r2SCAN ΔSCF gives a Zn atom (neighbours O at 1.87, 1.95, 2.02 and 2.13 Å; nearest metal Ga at 2.71 Å) in a-InGaZnO$_4$ (cooling rate 3 K/ps) (defect-free, quenched sample 2) (remark: not checked against measurements; a learned potential made the glass) a core-level Zn 2p binding-energy shift (relative to its element's mean in the defect-free film) of 0.38 eV. LAK ΔSCF on r2SCAN geometries predicts that a Zn atom (neighbours O at 1.96, 1.97 and 1.98 Å; H at 1.76 Å; nearest metal Zn at 2.76 Å; 1.76 Å from the defect) at an O vacancy holding one H (charge +1; as H on metal; the missing O was bonded to 1 In and 3 Zn; nearest metals Zn at 1.7 Å, In at 2.2 Å, Zn at 2.4 Å, Zn at 2.5 Å and In at 3.3 Å) in amorphous indium-zinc oxide (1:1 In:Zn) (remark: not checked against measurements; a learned potential made the glass; without the cell's charged background, about 0.2 eV higher per unit of positive charge) has a core-level Zn 2p binding-energy shift (relative to its element's mean in the defect-free film) of 0.06 eV. HSE06 ΔSCF on r2SCAN geometries predicts that a random atom in amorphous indium gallium zinc oxide with an atomic ratio of In:Ga:Zn = 1:3:2 (defect-free) (remark: not checked against measurements; a learned potential made the glass) has a core-level Zn 2p binding-energy shift (relative to its element's mean in the defect-free film, mean over the 6 sites where it's bonded to 5 O) of 0.00 eV. LAK ΔSCF on r2SCAN geometries gives a Zn atom (neighbours O at 1.89, 1.98, 2.00 and 2.03 Å; nearest metal Zn at 2.61 Å) in amorphous indium-zinc oxide (1:3 In:Zn) (defect-free, quenched sample 2) (remark: not checked against measurements; a learned potential made the glass) a core-level Zn 2p binding-energy shift (relative to its element's mean in the defect-free film) of 0.05 eV.